We ran DFT-PBEsol on AlVC2 (P3m1) (under +2% of biaxial strain in the (0001) plane (on the ordered crystal's own axes)) and found that its density of states within about 0.4 eV of the Fermi energy is 0.356 states/eV per atom. We ran vdW-DF2 on La2Zn6Sn2Ge (Amm2) and found that its density of states within about 0.4 eV of the Fermi energy is 0.346 states/eV per atom and its alloy formation enthalpy from the P-62m parent compounds La2Zn6Ge3 and La2Zn6Sn3 is 5.634 meV atom⁻¹. We ran DFT-PBE on Tl(Sb)⁰ in TlSbPBr (R3m) (28-atom cell) and found that its density of states within about 0.4 eV of the Fermi energy is 0.163 states/eV per atom. When W2MoPtTe8 (Pm) is calculated with DFT (LDA), the density of states within about 0.4 eV of the Fermi energy is 0.487 states/eV per atom. When Sn(i)⁰ in Cd2SnSe3 (P-3m1) (24-atom cell) is calculated with DFT (LDA), the density of states within about 0.4 eV of the Fermi energy is 0.242 states/eV per atom. We ran DFT (r2SCAN) on Si(As) in Ni2Zn2SbAs (P4mm) (1 in 4) and found that its density of states within about 0.4 eV of the Fermi energy is 0.378 states/eV per atom. We ran DFT-PBEsol on TiMo7 (Cmmm) and found that its density of states within about 0.4 eV of the Fermi energy is 0.550 states/eV per atom. We ran r2SCAN+SOC on LaIrSi3 (I4mm) and found that its density of states within about 0.4 eV of the Fermi energy is 0.290 states/eV per atom. When TiNbN2 (P4/mmm) is calculated with DFT (r2SCAN), the density of states within about 0.4 eV of the Fermi energy is 0.446 states/eV per atom. We ran DFT (r2SCAN) on NbW2O8 (Amm2) and found that its density of states within about 0.4 eV of the Fermi energy is 0.163 states/eV per atom. When molybdenum trioxide (Pm-3m) is calculated with DFT-PBEsol (remark: doubtful), the density of states within about 0.4 eV of the Fermi energy is 0.196 states/eV per atom. When As(P) (next to 4 Ir, 2 Ru and 3 Sc) in Sc3RuIr2P3 (Amm2) (16.7% As) is calculated with DFT-PBE, the density of states within about 0.4 eV of the Fermi energy is 0.455 states/eV per atom.